Computed values

Within r²SCAN+D3(BJ), hexagonal Sb₂Te (No. 164) (shear strain of +4.5% between the [11-20] and [1-100] directions) is found to have a N(E) within ~0.2 eV of EF of 0.091 states/eV per atom, an energy relative to the unstrained structure of 5.956 meV atom⁻¹ and a τ_shear of 1.318 GPa.
Within DFT (PBEsol), orthorhombic Ti₃Zn₅ (No. 47) is found to have a ρ of 6.699 g/cm^3, an avg. NN distance rNN of 2.716 Å, a unit-cell parameter a of 3.810 Å, a cell parameter along the b axis of 3.898 Å, a unit-cell edge length c of 7.852 Å and a ⟨d⟩ from the Zn site to its 12 NNs of 2.740 Å.
hexagonal Cs₄RbKBi₂ (No. 189) was studied in DFT (r2SCAN), where its total-energy difference E − E(ordered P-6m2) equals -1.204 meV atom⁻¹.
Within PET-MAD-S 1.6 (machine-learned potential), L12 Pt₃Sn (shear strain of +5.4% between the [110] and [001] directions) is found to have an energy relative to the unstrained structure of 10.07 meV atom⁻¹ and a τ_shear of 3.722 GPa.
tetragonal Rb₂LiAuH₆ (No. 139) was studied in DFT (PBEsol), where its hole conductivity effective mass (directional harmonic mean) equals 0.765 m₀.
α-molybdenum monoboride (+3% [001] uniaxial strain) was studied in vdW-DF2, where its N(E) within ~0.2 eV of EF equals 0.405 states/eV per atom, its energy relative to the unstrained structure equals 10.26 meV atom⁻¹ and its longitudinal stress in uniaxial tension (+) or compression (−) equals 9.678 GPa.
LaMnP2 (R-3m) was studied in PBEsol+DMFT, where its max. long-lived d moment (PM state) equals 3.185 Bohr magnetons and its maximum instantaneous local moment of a d shell equals 3.433 Bohr magnetons.
cubic Co₇Al (No. 225) (+0.8% isotropic strain within the (001) plane) was studied in EAM (force field), where its mean atomic volume equals 12 Å^3/atom.
hexagonal MnRuGe (No. 194) was studied in DFT (r2SCAN) (remark: doubtful: the cell is unstable against strain in DFT), where its bulk modulus B equals 173 GPa.
Within hybrid DFT (HSE06), AgHg2ScSe2S2 (P1) is found to have a calculated direct band gap of 1.715 eV.
trigonal WHfS₂Se₂ (No. 156) was studied in r²SCAN+rVV10, where its ρ equals 7.458 g/cm^3, its avg. NN distance rNN equals 2.540 Å, its unit-cell parameter a equals 3.498 Å, its unit-cell edge length c equals 12.28 Å and its ⟨d⟩ from the Hf site to its 6 NNs equals 2.513 Å.
orthorhombic WMo₃S₆Se₂ (No. 44) (1 GPa) was studied in r²SCAN+D3(BJ), where its hole conductivity effective mass (directional harmonic mean) equals 0.719 m₀.